Simulation summary

## a free-standing (100) film of 6 cation layers cut from polar orthorhombic (Pca21) HfO2, polar axis c, 1×2 cell, bare, doped with 1 Ce for Hf per 51 Å² cell, dopants in the middle layers
LDA on r2SCAN+rVV10 geometries results
remark: not checked against measurements
solution energy (taking up fluorite CeO2 and giving off monoclinic HfO2): 0.581 eV per Ce
magnitude of the change on doping in the vacuum-level step: 0.09 eV

## breaking of the Si-N bond of the SiN_x model cluster Si(NHSiH3)2F-NHSiH3 by the H3PO4/H3O⁺ pair in water, 3 additional explicit water molecules, 1 M preassociated etchant, alternative associative pathway, not the lowest path found
r2SCAN-D4/SMD//B3LYP-D4 results
remark: this method missed its lab check; ωB97M-V's Si-N barriers are far below those from measured etch rates
Gibbs energy barrier at 25 °C (largest rise from the reactants or any minimum reached first): 46.6 kJ/mol

## the reaction MoCl4* → MoCl3* + Cl* on Mo(110) precovered with 5.3 H per nm², 1.12 nm² cell
r2SCAN+rVV10//rev-vdW-DF2 results
remark: the same calculation in rev-vdW-DF2 missed its lab check on clean surfaces' barriers; the barrier may be too low, as DFT didn't follow the whole path; any barrier to entering the layer is left out
energy of the transition state relative to the gas-phase reactant: -5.57 eV

## Ta/Al(111) (single adatom, 1.5% biaxial compression)
transition-state theory on r2SCAN+rVV10 results
remark: not checked against measurements; the prefactor is assumed, and may be tenfold off
rate per path of hopping in the easiest direction (25 °C): 1.9e+10 s⁻¹
rate per path of hopping in the easiest direction (100 °C): 7.6e+10 s⁻¹
rate per path of hopping in the easiest direction (250 °C): 4e+11 s⁻¹

## MgCp2 adsorbed on bare Ta(110), coverage 0.81 per nm², reacted: split into MgC10H8 (on Ta) and 2 × H (on Ta), 2 Mg-C and 2 C-H bonds opened
r2SCAN+rVV10 results
remark: this method missed its lab check; other products may be lower
reactive adsorption energy from the gas (negative if exothermic): -5.40 eV

## InP in F-43m, indium recoil atom, PKA coordinated by 4 P, 144-atom supercell, 0 K, recoil direction [-1 -0.72 0.65], 11° from the direction to a bonded neighbor, impact parameter 0.5 Å with the P atom 2.5 Å ahead, single trajectory, PKA energy 17.2 eV
r2SCAN molecular dynamics results
distance of the struck atom from its site (at 834.49 fs): 1.05 Å

## cassiterite (SnO2), Sn-site Co (Co_{Sn}), charge-neutral paramagnetic centers with 1 unpaired electron, N_def = 1×10^20 cm^-3
PBEsol (partly with r2SCAN force constants) + T-matrix and Boltzmann transport results
remark: the same calculation in r2SCAN missed its lab check; leaves out scattering by the defect's spin or reorientation; sensitive to a small gap between the defect's levels
mean phonon-defect scattering rate from the force-constant change alone (1.5 THz): 0.38 ns⁻¹
mean phonon-defect scattering rate from the force-constant change alone (2 THz): 1.4 ns⁻¹
mean phonon-defect scattering rate from the force-constant change alone (3 THz): 40 ns⁻¹
mean phonon-defect scattering rate from the force-constant change alone (4 THz): 47 ns⁻¹
mean phonon-defect scattering rate from the force-constant change alone (6 THz): 54 ns⁻¹
mean phonon-defect scattering rate from the force-constant change alone (8 THz): 84 ns⁻¹

## additional iridium atom in the amorphous La2Si2O7 matrix, q = 0, mean over supercells
DD-PBE0 on r2SCAN geometries results
remark: not checked against measurements; a learned potential made the glass
barrier to migrate 10 Å from its lowest site: 2.48 eV

## PtSSe-over-ZrS2 heterostructure (Se-Pt-S upward) with a top-layer displacement of 5/6 along the long cell diagonal relative to AbC CaB stacking, ABC notation read from the bottom, anion planes capitalized, common strained lattice, AbC AbC reached at 1/3
r2SCAN+rVV10 results
remark: not checked against measurements
energy relative to AbC AbC stacking: 55.20 meV per unit cell
interlayer spacing between the facing atomic planes: 3.435 Å
electrostatic potential step (vacuum above minus below): -612.5 mV

## gas-phase ion-pair formation e⁻ + Cu(acac)(thf) → Cu(acac)⁻ + THF⁺ + e⁻, acac: acetylacetonato, thf: tetrahydrofuran
PBE0-D3(BJ)//ωB97X-D3(BJ) results
remark: not checked against measurements
thermochemical threshold energy at 0 K: 9.50 eV

## Y/P co-doped tetragonal Hf0.5Zr0.5O2 (P42/nmc) with 3.12% Y and 3.12% P on the cation sites, fully relaxed Hf15Zr15YPO64 supercell, one special quasi-random structure
DFT (LDA) results
remark: the same calculation in r2SCAN+rVV10 missed its lab check
energy relative to the polar Pca21 phase: -38.6 meV per formula unit

## initially clean Cu(111) surface with F at a coverage of 9.1 × 10¹⁴ cm⁻², recoil ejection of F from the surface, individual trajectory of fluorine recoiling perpendicularly outward from the very top of the slab, initial kinetic energy 4.12 eV, 3 F–Cu bonds to the surface, 0 K, 0.66 nm² cell
r2SCAN molecular dynamics results
magnetic moment within the F's atomic spheres (at 8.55 fs): 0.00 μB
magnetic moment within the F's atomic spheres (at 19.05 fs): 0.00 μB
magnetic moment within the F's atomic spheres (at 33.12 fs): 0.44 μB
magnetic moment within the F's atomic spheres (at 47.94 fs): 0.52 μB
magnetic moment within the F's atomic spheres (at 67.54 fs): 0.60 μB

## amorphous Ga2O3, O atom (neighbours Ga at 1.79 Å (which has 4 O), Ga at 1.88 Å (5 O), Ga at 1.99 Å (5 O); 1.44 Å from the defect) at an O vacancy (charge +2; the missing O was bonded to 3 Ga; nearest metals Ga at 1.6 Å, Ga at 2.1 Å, Ga at 2.2 Å, Ga at 3.1 Å and Ga at 3.3 Å), 1 eV broadening, energy scale calibrated to ZnO's measured peak
r2SCAN with a full core hole results
remark: such values missed their lab check; a learned potential made the glass; includes a lasting rearrangement of the glass
onset of the O K-edge absorption (where the cross-section reaches 0.25 Mb): 533.03 eV
centroid of the O K-edge absorption (over 528 to 548 eV): 538.91 eV
peak energy of the O K-edge absorption (1st of 3 peaks): 534.9 eV
peak energy of the O K-edge absorption (2nd of 3 peaks): 541.3 eV
peak energy of the O K-edge absorption (3rd of 3 peaks): 545.8 eV

## bare α-Al2O3(0001), one impact of a neutral 50 eV Ar atom, incident along the normal, aimed at a point 0.1 Å from the highest Al atom, on a line that passes 0.10 Å from Al at the top and 1.61 Å from O 0.1 Å below the top, slab at 0 K, depths below the host's highest atom, negative above it
r2SCAN molecular dynamics results
remark: one trajectory, not a mean
distance from the projectile to its nearest atom (at 52.3 fs): 2.47 Å
distance from the projectile to its nearest atom (at 75.3 fs): 2.82 Å
distance from the projectile to its nearest atom (at 94.5 fs): 3.14 Å
distance from the projectile to its nearest atom (at 112.3 fs): 3.45 Å
distance from the projectile to its nearest atom (at 129.6 fs): 4.12 Å

## HF adsorbed on Al/Cu-terminated η2-CuAl(001) (axes b < c < a)
detailed balance with unit sticking on rev-vdW-DF2 results
remark: this method missed its lab check on binding energies
log10 of the desorption rate constant in s⁻¹ (200 °C): 10.6
log10 of the desorption rate constant in s⁻¹ (300 °C): 11.3
log10 of the desorption rate constant in s⁻¹ (400 °C): 11.8

## TaAl3 in I4/mmm, D022 structure, uniaxial tension along [001] at a constant hydrostatic pressure of 8 GPa, all other stress components relaxed, stress and strain measured from the hydrostatic state
DFT-r2SCAN results
stiffness of the softest long-wavelength acoustic wave (at 15% tensile strain): 37.1 GPa

## Si-O bond-breaking step in wet etching of Hf silicate by aqueous OH⁻ (cluster model SiF3-OHf(OH)3), 3 additional explicit H₂O, etchant at 1 mol L⁻¹, associative reaction path
ωB97M-V/SMD//B3LYP-D4 results
remark: this method missed its lab check; the metal has fewer neighbors than in many solids, so may react far more easily than its film; the metal may hold too few waters; forms with a further bridge, which can be much lower, were left out
Gibbs energy barrier at 25 °C (largest rise from the reactants or any minimum reached first): 44.3 kJ/mol
log10 of the Eyring rate per bond in s⁻¹ (25 °C, 1 mol/L of etchant): 5.0

## clean Ir(111) surface, C atom (bonded to H and 2 C, and to Ir of the surface; C-C 1.44 to 1.48 Å, C-surface Ir 2.16 Å) of intact adsorbed Ir(acac)3, adsorbate coverage of 0.63 per nm²
r2SCAN ΔSCF on r2SCAN+rVV10 geometries results
remark: its lab check passed, but had no case like this
core-level C 1s binding energy (from the Fermi level, calibrated to one measured line): 284.17 eV

## amorphous ternary oxide containing indium and gallium in a mole ratio of 3 to 1, In atom (bonded to 5 O; to 6 O without the defect; 3.92 Å from the defect) at an O vacancy holding one H (charge -1; as H on metal; the missing O was bonded to 2 In and 2 Ga; nearest metals Ga at 1.8 Å, In at 2.3 Å, In at 2.6 Å, Ga at 3.4 Å and Ga at 3.5 Å)
HSE06 on r2SCAN geometries results
remark: such values missed their lab check, which had only other elements; a learned potential made the glass; the structure isn't a minimum in HSE06; it may ionize in a larger cell; metals trap two of the electrons, and in HSE06 such forms are almost never as stable as charge +1; includes a lasting rearrangement of the glass
quadrupole coupling C_Q of ¹¹⁵In: 305 MHz

## amorphous In-Ga-Zn-O (In:Ga:Zn = 5:1:6), Zn atom (bonded to 4 O; 3.10 Å from the defect) at an O vacancy holding one H (charge -1; as H on metal; the missing O was bonded to 2 In and 2 Zn; nearest metals Zn at 2.0 Å, In at 2.0 Å, Zn at 2.2 Å, In at 2.4 Å and Zn at 3.1 Å)
LAK on r2SCAN geometries results
remark: such values missed their lab check; a learned potential made the glass; it may ionize in a larger cell; metals trap two of the electrons, and in HSE06 such forms are almost never as stable as charge +1
quadrupole coupling C_Q of ⁶⁷Zn: 11.4 MHz

## VN in P-6m2, Mg migration by the vacancy mechanism, on V's site, paired with a vacancy of V
RPBE on r2SCAN geometries results
remark: the same calculation in r2SCAN missed its lab check; a structure wasn't relaxed in its final electronic state
activation energy of diffusion at a fixed vacancy concentration: 1.88 eV

## NbN in P-6m2, vacancy-mediated Sc diffusion, substitutional on the Nb site, paired with V_Nb
optB86b-vdW on r2SCAN geometries results
remark: the same calculation in r2SCAN missed its lab check
activation energy of diffusion at a fixed vacancy concentration: 2.60 eV

## Ni3Al in Pm-3m, P interstitial migration, phosphorus kicking out lattice Ni, top saddle of the three-dimensional diffusion network, P next to 5 Ni and 2 Al, host Ni pushed off their sites
DFT-r2SCAN results
remark: run without spin, though r2SCAN would give the crystal moments
shortest P-Ni distance: 2.00 Å
shortest P-Al distance: 2.44 Å
distance of P from the nearest ideal Ni site (a vacated one): 0.47 Å

## monoclinic ZrO2 in P21/c, La on Zr's site next to N on O's site, charge +1, spin 1/2, on the O site with 3 Zr at a mean 2.09 Å, about C1 symmetry, nucleus: La with 6 O at 2.24 to 2.44 Å and 1 N at 2.94 Å, part of the defect, 2.94 Å from the atom with the most spin
DD-PBE0 on HSE06 geometries results
net spin on the atom (in its Voronoi cell): 0.001 electrons